Simulation summary

According to r²SCAN+rVV10, the reaction SiH(NMe2)3 → SiH(NMe2)2* + NMe2* (dissociative adsorption) on clean Ge(100)-p(2×2) with buckled dimers (1.28 nm² cell) has a TS distance between the Si and Ge atoms that become bonded of 2.46 Å, a TS distance between the N and Ge atoms that become bonded of 1.95 Å, a R(Si-N) in the transition-state geometry, bond broken of 2.42 Å and a lower bound on the imaginary vibrational wavenumber of the transition state of 107 cm^-1.